Computed values

Compound & Symmetry & System & Theory & Remark & Result \\
\hline
InAl$_{3}$P$_{3}$Sb & Cm & - & PET-OMAD-S (machine-learned potential) & - & cell volume per atom 23.6 Å^3/atom \\
indium gallium aluminum nitride (InGa$_{3}$Al$_{2}$N$_{6}$) & P31m & neutral N-site vacancy (V$_\text{N}$) (next to 2 Al, 1 Ga and 1 In), 36 atoms per supercell & MVS & - & total magnetization of the cell 0.999 Bohr magnetons; maximum atom-resolved spin moment 0.186 Bohr magnetons \\
Ti2Co2Cu2GaAl & P-4m2 & neutral Ti vacancy (site 1 of 2), 32-atom cell & DFT-r2SCAN & - & mean outward displacement of first-shell atoms from the defect site -0.417 Å; maximum host-atom displacement Δr$_{max}$ 0.922 Å \\
beryllium diphosphide & C2/c & - & AM05 & doubtful: it includes the strain energy of another functional's geometry & ΔH$_{f}$ -0.30 eV per atom \\
cotunnite hafnia & - & substitutional Gd impurity at the Hf site (Gd$_\text{Hf}$), with 12.5% gadolinium & DFT-PBEsol & doubtful & total magnetization of the cell 6.387 Bohr magnetons; maximum atom-resolved spin moment 6.794 Bohr magnetons \\
Sc2MoCr & P4mm & neutral Mo vacancy, 32-atom cell, from the pure elements & DFT-PBEsol & - & E$_{f}$ 2.77 eV \\
hafnium tantalum titanium silicide (HfTa$_{2}$TiSi$_{2}$) & Pmc2$_{1}$ & - & r2SCAN+SOC & - & D(E) averaged from about 0.4 eV below to about 0.4 eV above E$_{F}$ 0.530 states/eV per atom; enthalpy of mixing ΔH$_{mix}$ from the P4/mbm end members TaTiSi and HfTaSi 3.080 meV/atom \\
Rh4CuNiAl6 & C2/m & - & DFT-PBEsol & - & B$_{0}$ 188 GPa \\
Fe2P2O7 & C2/m & - & SCAN0 & doubtful & calculated largest energy gap near the Fermi level 5.252 eV \\
Sc4Ti2Zn7 & R3m & - & DFT-r2SCAN & - & net magnetic moment μ 0.39 Bohr magnetons per atom \\
Sr2Au3Al & Pmm2 & - & DFT-HSE06 & - & calculated E$_{gap}$ 0.00 eV \\
Ca2Pd3Sb & P63/mmc & Sn substituting for Sb, 1 in 6 & PET-OMAD-S (machine-learned potential) & - & substitution energy E$_{sub}$ 0.20 eV \\